Computed values

According to r2SCAN molecular dynamics, the recoil ejection of Cl from the surface of initially clean Al(110) with 4.4 Cl atoms added per nm² (single recoil event of 4.973 eV, outermost Cl knocked outward at 0° to the surface normal, 1 Cl-Al bond to the substrate, 0.90 nm² supercell at 0 K) has a normal kinetic energy of the Cl atom at 10.17 fs of 4.17 eV, a normal kinetic energy of the Cl atom at 22.26 fs of 3.06 eV, a normal kinetic energy of the Cl atom at 36.47 fs of 2.17 eV, a normal kinetic energy of the Cl atom at 50.37 fs of 1.61 eV, a normal kinetic energy of the Cl atom at 70.02 fs of 1.13 eV and a normal kinetic energy of the Cl atom at 92.87 fs of 0.85 eV.